Computed values

Crystal & Space group & Case & Theory & Remark & VBM depth below vacuum [eV] \\
\hline
SiGe & Pmma & (001) surface, 5.5 Å film, hydrogen-capped & HSE06@PBE & - & 5.64 \\
CuPt-ordered In0.5Ga0.5Sb & - & (11-20) surface plane, thickness t = 8.9 Å & PBEsol & - & 4.61 \\
HfZrO4 & I41/a & (110) surface, 3.6 Å film & vdW-DF-cx & - & 6.01 \\
AlPO4 & P21 & (0 0 1) surface plane, thickness t = 13.4 Å & PBEsol & - & 7.84 \\
Ca2OsH6 & Fm-3m & (1 1 1) surface plane, thickness t = 16.5 Å & PBE0@PBE & - & 5.10 \\
In2AlAs3 & I-4m2 & (1 0 0) surface plane, thickness t = 8.4 Å & LDA & - & 5.19 \\
Bi3SbS3Te3 & Pm & 2D slab, N = 2 layers & HSE06@PBE & doubtful & 5.61 \\
B4N2AsP & R3m & (11-20) surface plane, thickness t = 5.9 Å & PBE & - & 5.01 \\
CrF3 & R-3c & (10-10) surface plane, thickness t = 5.7 Å & r2SCAN & - & 7.00 \\
Li2FCl & P3m1 & (11-20) surface plane, thickness t = 14.2 Å & PBE & - & 7.36 \\
Mg3NiC4 & Immm & (0 1 0) surface plane, thickness t = 8.6 Å & PBEsol & - & 3.93 \\
BiSb3Se2Te4 & Cm & 2D slab, N = 2 layers & RPBE+D3 & doubtful & 4.71 \\